First-principles data

NbTaV₂Se₈ (P1̄, triclinic) was studied in optB88-vdW (remark: doubtful: it includes the strain energy of another functional's geometry), where its energy of mixing from NbV3Se8 and NbTa3Se8 in the C2/m structure equals -2.808 meV/atom.